Computed values

monoclinic zirconia [P2_1/c], H–F defect pair (H_i–F_O), charge +1, spin 1/2, on the O site with 3 Zr at a mean 2.09 Å, about C1 symmetry, nucleus: Zr with 7 O at 2.08 to 2.25 Å, 3.25 Å from the atom with the most spin by hybrid DFT (HSE06) (remark: hardly checked against measurements for such a metal; this charge is never the stable one; much of the isotropic part may be the PAW potential's error; the isotropic part is numerically unsure by about 3 MHz; the orbital term is left out, and may be large; the isotropic part lacks core polarization) → smallest-magnitude principal value of the ⁹¹Zr hyperfine tensor 14.0 MHz, intermediate-magnitude principal value of the ⁹¹Zr hyperfine tensor 26.8 MHz, ⁹¹Zr principal hyperfine coupling constant of largest magnitude 31.0 MHz